First-principles data

According to GGA-PBEsol, Pd diffusion along the coincidence interface of Cu(111) with β-Si3N4(0001) (matched at 9:1 surface cells, rotated by 0°, Si3N4 strained by -0.3% and -0.3%) (remark: the same calculation in r2SCAN missed its lab check; an idealized interface) has an E_m of the substitutional Pd–Cu vacancy pair along [-101] of 1.15 eV and an E_m of the substitutional Pd–Cu vacancy pair along [1-21] of 1.15 eV.